Computed values

rev-vdW-DF2 predicts that an ordered monolayer of the sulfonic acid C4H10O3S (R-SO3H → RSO3* + H*, R = butyl, H* on a surface anion) on pristine (111) face of Cu2O (grafting density 4.84 molecules/nm², 3 per simulation cell) (remark: this kind of calculation missed its lab check; such tilts were far too large; a non-stoichiometric surface may be more stable; not every molecule is bonded to the surface; protons moved, so the layer isn't quite the equation's product; includes a rearrangement of the surface) has a mean tilt of the tails from the surface normal of 15.3 degrees.
ωB97X-D3(BJ) gives gaseous MeNHNH2 (name: methylhydrazine) a shortest C-H bond length of 1.093 Å, a longest C-H bond length of 1.103 Å, a C-N bond length of 1.453 Å, a shortest N-H bond length of 1.011 Å, a longest N-H bond length of 1.020 Å and a N-N distance of 1.418 Å.
r²SCAN gives polar orthorhombic (Pca21) ZrO2 with Ce on 12.5% of the cation sites (stress-free, one quasi-random Zr28Ce4O64 cell, uniform polarization reversal with the polar and spacer layers swapping roles) (remark: the same calculation in r2SCAN+rVV10 missed its lab check; real films switch at far lower fields) an intrinsic coercive field from the path's steepest slope (forward) of 6.9 MV/cm and an intrinsic coercive field from the path's steepest slope (backward) of 6.1 MV/cm.
scalar-relativistic r2SCAN predicts that the Mn–I pair (neutral atoms, isolated) (head-on approach along the lowest potential curve found, at the stated c.m. energy) (remark: not checked against measurements) has a distance of closest approach (at 1000 eV) of 0.619 Å and a distance of closest approach (at 3000 eV) of 0.4422 Å.
r2SCAN+rVV10 predicts that the reaction Zr-O + H2O → Zr-OH + H-O of one molecule with one Zr-O bond in ZrO2 with an amorphous structure (attack on Zr bonded to 7 O, cleaving one typical 2.02 Å bond to O that links 3 Zr, at 107° and 145° to that bond) (remark: a learned potential made the glass) has a calculated gap of the cell at Γ (before the molecule comes) of 4.07 eV and a calculated gap of the cell at Γ (with the molecule beside it, before it reacts) of 4.04 eV.
HSE06 predicts that the V_{O}–B_{Si} center in low quartz (SiO2) (most stable geometry for each charge state) (remark: the pair may not be bound; not checked against measurements) has a transition level above valence band (0/-1) of 5.34 eV, a pressure coefficient of the transition level's height above the valence band (0/-1) of -108 meV/GPa and a pressure coefficient of the transition level's depth below the conduction band (0/-1) of 213 meV/GPa.
ωB97M-V/SMD//B3LYP-D4 predicts that the intermediate in the aqueous cleavage of the Si-O bond of Si(OH)3-OSiH3 (a cluster model of SiO2) by water (1 further explicit water, in pure water, associative path; at this point: adduct) has a Si-O Wiberg bond order (bond to the leaving group) of 0.57, an intrinsic atomic orbital charge on the central Si of 1.89 e and an intrinsic atomic orbital charge on the leaving O of -1.05 e.
r²SCAN gives a free-standing 0.72 nm thick (0001) film of TaN (P-6m2) (5 atomic layers, both faces Ta-terminated, with 6.7 N atoms/nm² adsorbed in an ordered layer on the top face, 300 K, current along [11-20]) (remark: not checked against measurements; for the clean film: magnetic here, unlike the bulk, perhaps spuriously; for the clean film: functionals differ widely on its moments; for the clean film: not relaxed again in its lowest spin state; for the clean film: another spin state competes) a ratio to the clean film's ballistic conductance (along the same crystal direction) of 1.14.
one-shot HSE06 on r2SCAN+rVV10 orbitals and geometries gives a free-standing (101)-oriented anatase TiO2 film (I41/amd, 4 cation layers thick) ((2×1) cell, 1 NH3(ads)/39 Å² on each side) (remark: not checked against measurements; these methods wrongly put other TiO2 phases below rutile) an energy relative to the bulk rutile (P42/mnm) phase and free NH3 at 0 K of -30.4 meV per cation and an energy of the crystal that it was cut from relative to the bulk rutile (P42/mnm) phase of -90.5 meV per cation.
ωB97X-D3(BJ) gives the gas-phase silylation WOCl4 + SiHCl3 → WO(SiCl3)Cl3 + HCl a W-Si distance (new bond in the first product) of 2.57 Å, a W-Si Mayer bond order (new bond in the first product) of 0.83, a Hirshfeld charge on the W in the first product of 0.58 e, a H-Cl distance (new bond in the second product) of 1.28 Å and a H-Cl Mayer bond order (new bond in the second product) of 0.99.
LAK on r2SCAN geometries predicts that an O atom (bonded to 3 Ga; 3.52 Å from the defect) at interstitial H (charge +1; as a hydroxyl; nearest metals Ga at 2.5 Å, Ga at 2.5 Å, Zn at 2.5 Å, Zn at 2.5 Å and Ga at 2.6 Å) in amorphous Ga-Zn oxide (Ga:Zn = 5:1) (remark: such values missed their lab check; a learned potential made the glass; includes a lasting rearrangement of the glass) has a quadrupole coupling C_Q of ¹⁷O of 5.24 MHz.
GGA-PBEsol predicts that wurtzite Al0.75Sc0.25N with Hf on 8.33% of the cation sites and C on 8.33% of the anion sites (zero pressure, one Al32Sc12Hf4C4N44 SQS) (remark: the same calculation in r2SCAN+rVV10 missed its lab check) has an optical permittivity perpendicular to c of 5.77 and an optical permittivity along c of 6.35.
r2SCAN on r2SCAN+rVV10 geometries gives an S atom (bonded to 2 Si and Co of the surface) of reacted COS (split into CO (on Co) and S (on Co and Si)) on clean Si-Co-Si trilayer-terminated CoSi2(111) (θ = 0.91 nm⁻²) (remark: other products may be lower) a Bader charge of S (ground state) of -0.98 e, a Bader charge of S (with the core hole, counting its charge) of -0.71 e and an adsorbate's gain of Bader electrons with the core hole (which overstates the charge transfer) of 0.74.
r2SCAN molecular dynamics gives the recoil ejection of SiH from the surface of Si(110), with one H on each top Si atom (kick 50° from the outward normal at a random open azimuth to the group SiH as a whole, which has 3 Si-Si bonds to the surface and whose Si lies 1.22 Å below the highest atom, 1.25 nm² cell at 0 K, one trajectory after a recoil of 12.64 eV) a gain in potential energy (at 91.21 fs) of 7.14 eV, a gain in potential energy (at 120.83 fs) of 7.48 eV and a gain in potential energy (at 155.54 fs) of 8.03 eV.
r²SCAN predicts that an In atom (bonded to 5 O; 3.05 Å from the defect) at interstitial H (charge -1; as a hydroxyl; nearest metals In at 2.6 Å, In at 2.6 Å, Zn at 2.7 Å, In at 2.7 Å and Zn at 2.7 Å) in amorphous In-Zn-O with In:Zn = 1:1 (remark: such values missed their lab check, which had only other elements; a learned potential made the glass; the structure isn't a minimum in HSE06; it may ionize in a larger cell; metals trap two of the electrons, and in HSE06 such forms are almost never as stable as charge +1; includes a lasting rearrangement of the glass) has a quadrupole coupling C_Q of ¹¹⁵In of -302 MHz and a field-gradient asymmetry η of 0.47.
ωB97M-V//ωB97X-D3(BJ) predicts that gaseous SeCl(SH) (name: chloro(sulfanyl)selenium) has a Se 4p share of the extra electron's orbital in the relaxed anion of 63 %, a S 3p share of the extra electron's orbital in the relaxed anion of 20 %, a Cl 3p share of the extra electron's orbital in the relaxed anion of 14 % and a root-mean-square radius of the extra electron's orbital in the relaxed anion of 2.0 Å.
PBE0-D3(BJ) predicts that the gas-phase reaction Ru(cod)(CO)3 → Ru(CO)3 + cod (cod: 1,5-cyclooctadiene) has a shortest Ru-C distance to the leaving ligand in the reactant of 2.204 Å, a longest Ru-C distance to the leaving ligand in the reactant of 2.321 Å, a total Wiberg-Mayer bond order to the leaving ligand of 1.39, a Bader charge on the leaving ligand in the reactant of -0.16 e and an electronic dissociation energy to unrelaxed fragments of 432 kJ/mol.
transition-state theory on r2SCAN+rVV10 predicts that the reaction HfCl3* → HfCl2* + Cl* (further dissociation; following HfCl4 → HfCl3* + Cl*; the grafted Hf is bonded to two O of the surface) on m-HfO2(-111) (clean) (A = 1.31 nm² per surface cell) (remark: not checked against measurements) has a log10 of the rate constant of crossing the barrier in s⁻¹ (from the start of the path, 100 °C) of 4.7, a log10 of the rate constant of crossing the barrier in s⁻¹ (from the start of the path, 200 °C) of 6.2, a log10 of the rate constant of crossing the barrier in s⁻¹ (from the start of the path, 300 °C) of 7.3 and a log10 of the rate constant of crossing the barrier in s⁻¹ (from the start of the path, 400 °C) of 8.0.
r2SCAN-D4//ωB97X-D3(BJ) predicts that the gas-phase dissociative ionization e⁻ + SeEtCl → SeCl + C2H5⁺ + 2 e⁻ (remark: not checked against measurements) has a thermochemical threshold energy at 0 K of 10.67 eV.
DD-RSH-CAM predicts that the Pt_{Al} defect in CuAu-ordered AlGaAs2 (P-4m2) (atomically ordered alloy) has a distance from the Pt atom to its nearest neighbour, As (charge -2) of 2.42 Å and a displacement of the Pt atom from the lattice site (charge -2) of 0.08 Å.
r2SCAN+rVV10//rev-vdW-DF2 predicts that the reaction Al(CH3)F* → Al(CH3)* + F* on Mo(110) (remark: the same calculation in rev-vdW-DF2 missed its lab check) has an activation barrier from the adsorbed reactant of 0.45 eV.
harmonic transition-state theory on rev-vdW-DF2 gives H atom transfer from adsorbed CH3N to the Al-terminated Al3Ta(110) surface, leaving CH2N* (remark: this method missed its lab check on barriers) a log10 of the forward rate constant in s⁻¹ (200 °C) of 1.5, a log10 of the forward rate constant in s⁻¹ (300 °C) of 3.5, a log10 of the forward rate constant in s⁻¹ (400 °C) of 5.0 and a log10 of the backward rate constant in s⁻¹ (300 °C, per site at unit coverages) of 11.5.
BEEF-vdW + harmonic transition-state theory on rescaled rev-vdW-DF2 geometries and vibrations predicts that outward hopping of atomic H at the Pd(111) facet (from the most stable absorbed state of H at depth 2.15–4.3 Å to that at depth ≤ 2.15 Å, at 1.7 atoms/nm², tunneling ignored) has a log10 of the rate constant in s⁻¹ (200 °C) of 10.0, a log10 of the rate constant in s⁻¹ (300 °C) of 10.3 and a log10 of the rate constant in s⁻¹ (400 °C) of 10.6.
r2SCAN + Landauer transport predicts that the Σ13 (320)[001] symmetric tilt grain boundary in CsCl-type RuAl (remark: this method missed its lab check on pure metals' clean boundaries; may depend on the cell's size) has a specific resistance of 1.06 fΩ m², a mean electron reflection probability of 58.9 % and a Landauer conductance per area of 0.5569 ×10¹⁵ S/m².
r2SCAN with half a core hole predicts that an O atom (neighbours In at 2.07 Å (which has 5 O), In at 2.11 Å (5 O), In at 2.14 Å (6 O)) in glassy In2O3 (pristine, quenched model 3, 1 eV broadening, energies calibrated against the measured ZnO peak) (remark: such values missed their lab check; a learned potential made the glass) has an onset of the O K-edge absorption (where the cross-section reaches 0.25 Mb) of 531.10 eV, a centroid of the O K-edge absorption (over 528 to 548 eV) of 538.49 eV, a peak energy of the O K-edge absorption (1st of 3 peaks) of 533.3 eV, a peak energy of the O K-edge absorption (2nd of 3 peaks) of 535.4 eV and a peak energy of the O K-edge absorption (3rd of 3 peaks) of 540.2 eV.
rev-vdW-DF2 with HSE06 band edges gives the Ti_{i} defect in orthorhombic ZrHfO4 (Cmmm) (using elemental reference phases for the atomic chemical potentials) (remark: a lower state may be missing; an unsure finite-size correction; not checked against measurements) a formation energy with Fermi level in mid gap of -2.11 eV and a most stable charge with Fermi level in mid gap of 4 e.
HSE06 (partly with r2SCAN force constants) + T-matrix and Boltzmann transport predicts that the Zr_{Al} defect in AlN (q = +1, defect density 1×10²⁰ cm⁻³, without phonon-carrier scattering, orientational average) (remark: the same calculation in r2SCAN missed its lab check on dopants that give free carriers; the defect's scattering is probably a little low) has a lattice thermal conductivity at 200 K of 196 W/(m K), a lattice thermal conductivity at 400 K of 110 W/(m K) and a lattice thermal conductivity at 600 K of 78.6 W/(m K).
r²SCAN predicts that ZB GaN containing germanium dopants on 18.8% of cation sites and compensating cation vacancies at a site fraction of 6.25% (zero pressure, one Ga36Ge9N48 SQS) (remark: not checked against measurements) has a lattice constant a of 4.485 Å.
r²SCAN gives Al vacancy in Pt2Al3 (P-3m1) (site of multiplicity 2 and symmetry 3m.) a relaxation volume (135-site supercell) of -2.9 Å³.
B3LYP-D4/C-PCM predicts that the second intermediate in the aqueous cleavage of the Si-Si bond of Si(SiH3)2(OH)-SiH3 (a cluster model of silicon) by F⁻ (6 further explicit waters, etchant at 1 mol/L, associative path; at this point: with the bond broken and a new group on the center) has a Si-Si distance (bond to the leaving group) of 4.158 Å, a Si-F distance (new bond) of 1.645 Å and an angle between the new bond and the bond to the leaving group of 107 degrees.
HSE06 on r2SCAN+rVV10 geometries gives non-polar orthorhombic (Pbcn) HfO2 with La on 3.12% of the cation sites and Ta on 3.12% of the cation sites (stress-free, one quasi-random Hf30LaTaO64 cell) (remark: not checked against measurements) a calculated band gap (counting any defect levels) of 5.87 eV.
transition-state theory on optB88-vdW//r2SCAN+rVV10 gives the reaction Ru(tmm)(CO)3 → Ru(tmm)(CO)2* + CO (Ru(tmm)(CO)3 = tricarbonyl(trimethylenemethane)ruthenium) at a full inhibitor layer of butanoic acid (bound by nPrCOOH + NH2* → C4H7O2* + NH3; 4.3 per nm²) on NH2/NH-terminated amorphous Si3N4 (4.3 NH2/nm², 4.3 NH/nm²) (1.16 nm² surface unit cell, gas-phase pressure of 10 Pa) (remark: not checked against measurements; from a constrained structure, not a true saddle; its edge-sharing tetrahedra may be unusually reactive; one patch of a glass that a learned potential made; the final products' energy is unknown; the slab has a lower form; with estimated vibrations) a log10 of the net rate per site in s⁻¹, ignoring competing reactions (150 °C) of -34.2, a log10 of the net rate per site in s⁻¹, ignoring competing reactions (250 °C) of -27.7 and a log10 of the net rate per site in s⁻¹, ignoring competing reactions (350 °C) of -23.3.